Calculated properties

PBE run on CoGe2 in P-3m1, (10-10) surface, 7.9 Å film finished: surface energy per unit area = 0.73 J m-2